Q: What does r2SCAN+rVV10 and r2SCAN give for HgMg3Se4 (Pmn2_1)?
A: The frequency of the strongest IR mode is 283 cm-1, the infrared intensity IIR of the strongest IR-active phonon is 498 km/mol, the total integrated IR intensity is 2102 km/mol and the wavenumber of the highest-lying longitudinal polar phonon is 333 cm-1.

Task: estimate the r2SCAN+rVV10 and r2SCAN result for STe4Zn5 (Imm2).
Answer: frequency of the strongest IR mode 180 cm-1, infrared intensity IIR of the strongest IR-active phonon 311 km/mol, total integrated IR intensity 1850 km/mol and wavenumber of the highest-lying longitudinal polar phonon 313 cm-1

Task: estimate the r2SCAN+rVV10 and r2SCAN result for Rb2P2S6 (Immm).
Answer: frequency of the strongest IR mode 538 cm-1, infrared intensity IIR of the strongest IR-active phonon 1110 km/mol, total integrated IR intensity 2696 km/mol and wavenumber of the highest-lying longitudinal polar phonon 693 cm-1

Task: estimate the r2SCAN+U and HSE06 result for O9P2SiV (P4/ncc).
Answer: frequency of the strongest IR mode 1199 cm-1, infrared intensity IIR of the strongest IR-active phonon 2844 km/mol, total integrated IR intensity 11670 km/mol and wavenumber of the highest-lying longitudinal polar phonon 1335 cm-1

Task: estimate the r2SCAN and HSE06 result for FeLi3N2 (Ibam).
Answer: frequency of the strongest IR mode 496 cm-1, infrared intensity IIR of the strongest IR-active phonon 1184 km/mol, total integrated IR intensity 3399 km/mol and wavenumber of the highest-lying longitudinal polar phonon 714 cm-1

Q: What does r²SCAN give for Nd2Sn2O7 (Fd-3m)?
A: The frequency of the strongest IR mode is 356 cm-1, the infrared intensity IIR of the strongest IR-active phonon is 5006 km/mol, the total integrated IR intensity is 8777 km/mol and the wavenumber of the highest-lying longitudinal polar phonon is 667 cm-1.

Q: What does r2SCAN+rVV10 and r2SCAN give for PbSe4Tm2 (Pnma)?
A: The frequency of the strongest IR mode is 119 cm-1, the infrared intensity IIR of the strongest IR-active phonon is 376 km/mol, the total integrated IR intensity is 2169 km/mol and the wavenumber of the highest-lying longitudinal polar phonon is 224 cm-1.

Task: estimate the r²SCAN result for SmEr3S6 (P21/m).
Answer: frequency of the strongest IR mode 187 cm-1, infrared intensity IIR of the strongest IR-active phonon 826 km/mol, total integrated IR intensity 4824 km/mol and wavenumber of the highest-lying longitudinal polar phonon 357 cm-1

Q: What does r²SCAN give for B4CaF2O6 (P-1)?
A: The frequency of the strongest IR mode is 1115 cm-1, the infrared intensity IIR of the strongest IR-active phonon is 2201 km/mol, the total integrated IR intensity is 10499 km/mol and the wavenumber of the highest-lying longitudinal polar phonon is 1529 cm-1.

Q: What does r2SCAN+U+rVV10 and HSE06 give for K2CoCl4 (P21/c)?
A: The frequency of the strongest IR mode is 310 cm-1, the infrared intensity IIR of the strongest IR-active phonon is 98.8 km/mol, the total integrated IR intensity is 738 km/mol and the wavenumber of the highest-lying longitudinal polar phonon is 338 cm-1.

Task: estimate the r2SCAN and HSE06 result for BaO6RuTe (P312).
Answer: frequency of the strongest IR mode 408 cm-1, infrared intensity IIR of the strongest IR-active phonon 2861 km/mol, total integrated IR intensity 5452 km/mol and wavenumber of the highest-lying longitudinal polar phonon 701 cm-1

Q: What does r2SCAN+U and HSE06 give for Na4FeO3 (Cc)?
A: The frequency of the strongest IR mode is 536 cm-1, the infrared intensity IIR of the strongest IR-active phonon is 477 km/mol, the total integrated IR intensity is 2454 km/mol and the wavenumber of the highest-lying longitudinal polar phonon is 647 cm-1.

Task: estimate the r²SCAN result for Ba3PdAl10O20 (C2/m).
Answer: frequency of the strongest IR mode 644 cm-1, infrared intensity IIR of the strongest IR-active phonon 1744 km/mol, total integrated IR intensity 22913 km/mol and wavenumber of the highest-lying longitudinal polar phonon 986 cm-1

Q: What does r2SCAN+rVV10 and r2SCAN give for CuAu-I AlAs2In?
A: The frequency of the strongest IR mode is 340 cm-1, the infrared intensity IIR of the strongest IR-active phonon is 573 km/mol, the total integrated IR intensity is 1106 km/mol and the wavenumber of the highest-lying longitudinal polar phonon is 371 cm-1.

Q: What does r2SCAN+U and HSE06 give for CrO4Sn (P2_1/c)?
A: The frequency of the strongest IR mode is 466 cm-1, the infrared intensity IIR of the strongest IR-active phonon is 1155 km/mol, the total integrated IR intensity is 8687 km/mol and the wavenumber of the highest-lying longitudinal polar phonon is 807 cm-1.

Task: estimate the r²SCAN result for CuPt-ordered InGaP2 (R3m).
Answer: frequency of the strongest IR mode 313 cm-1, infrared intensity IIR of the strongest IR-active phonon 646 km/mol, total integrated IR intensity 1471 km/mol and wavenumber of the highest-lying longitudinal polar phonon 380 cm-1
As measured, Ga0.5In0.5P (R3m) has a zone-centre LO phonon of 360 cm⁻¹ (film, InP-like LO mode, spontaneously ordered alloy, approximate, Raman scattering).

Q: What does r²SCAN give for Al2O6Sr3 (I4/mmm)?
A: The frequency of the strongest IR mode is 397 cm-1, the infrared intensity IIR of the strongest IR-active phonon is 3385 km/mol, the total integrated IR intensity is 7476 km/mol and the wavenumber of the highest-lying longitudinal polar phonon is 767 cm-1.

Task: estimate the r²SCAN result for γ-CK2O3.
Answer: frequency of the strongest IR mode 1411 cm-1, infrared intensity IIR of the strongest IR-active phonon 1286 km/mol, total integrated IR intensity 3087 km/mol and wavenumber of the highest-lying longitudinal polar phonon 1514 cm-1

Q: What does r²SCAN give for CaMg2O8P2 (P-3)?
A: The frequency of the strongest IR mode is 995 cm-1, the infrared intensity IIR of the strongest IR-active phonon is 3200 km/mol, the total integrated IR intensity is 7918 km/mol and the wavenumber of the highest-lying longitudinal polar phonon is 1267 cm-1.

Q: What does r2SCAN+U and HSE06 give for IrO12Sr4Ti3 (P4/m)?
A: The frequency of the strongest IR mode is 186 cm-1, the infrared intensity IIR of the strongest IR-active phonon is 6680 km/mol, the total integrated IR intensity is 37078 km/mol and the wavenumber of the highest-lying longitudinal polar phonon is 791 cm-1.

Q: What does r2SCAN+rVV10 and r2SCAN give for Cl4Cs2I2Pd (I4/mmm)?
A: The frequency of the strongest IR mode is 70 cm-1, the infrared intensity IIR of the strongest IR-active phonon is 591 km/mol, the total integrated IR intensity is 1044 km/mol and the wavenumber of the highest-lying longitudinal polar phonon is 346 cm-1.

Task: estimate the r²SCAN result for Al2(HPO3)3 (P63/m).
Answer: frequency of the strongest IR mode 1208 cm-1, infrared intensity IIR of the strongest IR-active phonon 2144 km/mol, total integrated IR intensity 10909 km/mol and wavenumber of the highest-lying longitudinal polar phonon 2538 cm-1

Task: estimate the r2SCAN+U+rVV10 and HSE06 result for F5W (C2/c).
Answer: frequency of the strongest IR mode 470 cm-1, infrared intensity IIR of the strongest IR-active phonon 440 km/mol, total integrated IR intensity 1611 km/mol and wavenumber of the highest-lying longitudinal polar phonon 748 cm-1

Task: estimate the r2SCAN and HSE06 result for GdO3Sc (R-3).
Answer: frequency of the strongest IR mode 301 cm-1, infrared intensity IIR of the strongest IR-active phonon 1761 km/mol, total integrated IR intensity 5175 km/mol and wavenumber of the highest-lying longitudinal polar phonon 673 cm-1

Task: estimate the r2SCAN+U+rVV10 and HSE06 result for quadruple perovskite Bi2Cl12Cs4Mn.
Answer: frequency of the strongest IR mode 218 cm-1, infrared intensity IIR of the strongest IR-active phonon 1623 km/mol, total integrated IR intensity 3455 km/mol and wavenumber of the highest-lying longitudinal polar phonon 295 cm-1

Q: What does r²SCAN give for O2Si (C2/m)?
A: The frequency of the strongest IR mode is 1101 cm-1, the infrared intensity IIR of the strongest IR-active phonon is 593 km/mol, the total integrated IR intensity is 2355 km/mol and the wavenumber of the highest-lying longitudinal polar phonon is 1261 cm-1.

Task: estimate the r²SCAN result for BiCsF6 (R-3).
Answer: frequency of the strongest IR mode 543 cm-1, infrared intensity IIR of the strongest IR-active phonon 446 km/mol, total integrated IR intensity 1040 km/mol and wavenumber of the highest-lying longitudinal polar phonon 578 cm-1

Task: estimate the r2SCAN+U+rVV10 and HSE06 result for MnTi2S6 (P-3m1).
Answer: frequency of the strongest IR mode 166 cm-1, infrared intensity IIR of the strongest IR-active phonon 8165 km/mol, total integrated IR intensity 9457 km/mol and wavenumber of the highest-lying longitudinal polar phonon 408 cm-1

Task: estimate the r2SCAN+U and HSE06 result for Ba3CrO9Ta2 (C2/m).
Answer: frequency of the strongest IR mode 219 cm-1, infrared intensity IIR of the strongest IR-active phonon 2752 km/mol, total integrated IR intensity 16972 km/mol and wavenumber of the highest-lying longitudinal polar phonon 817 cm-1

Task: estimate the r²SCAN result for K3B6O10Cl (R3m).
Answer: frequency of the strongest IR mode 1329 cm-1, infrared intensity IIR of the strongest IR-active phonon 4253 km/mol, total integrated IR intensity 15880 km/mol and wavenumber of the highest-lying longitudinal polar phonon 1439 cm-1

Task: estimate the r2SCAN+rVV10 and r2SCAN result for Ba2GaS5Y (P-1).
Answer: frequency of the strongest IR mode 209 cm-1, infrared intensity IIR of the strongest IR-active phonon 641 km/mol, total integrated IR intensity 3338 km/mol and wavenumber of the highest-lying longitudinal polar phonon 392 cm-1

Q: What does r²SCAN give for N7ScSi4Sr (P6_3mc)?
A: The frequency of the strongest IR mode is 812 cm-1, the infrared intensity IIR of the strongest IR-active phonon is 3943 km/mol, the total integrated IR intensity is 17269 km/mol and the wavenumber of the highest-lying longitudinal polar phonon is 1064 cm-1.